Calculated properties

H2O2Zn, two-dimensional crystal by MS2 -> valence band maximum below the vacuum level 3.93 eV
Ag4Bi [Ccce] by GGA-PBE -> electronic DOS in a window of about ±0.2 eV centered on the Fermi energy 0.324 states/eV per atom